Computed values

With a mean-field microkinetic model on rev-vdW-DF2 (worse than guessing on published processes), we obtain for thermal ALD of Mo on Mo(321) from MoCp(CO)2(NO), then O2 (doses: 10 Pa for 2 s then 100 Pa for 10 s, with 5 s purges) (remark: this model missed its lab check; every site acts as a step edge in the model; the model has no sink for the precursor's carbon, so any that stays limits growth; saturation is unsure, as dense layers rebuild the surface; no growth of Mo, with solid MoO2 favoured; that may be false, as this functional puts deposition too far uphill) a net Mo growth per cycle at 100 °C of 0.00 atoms/nm².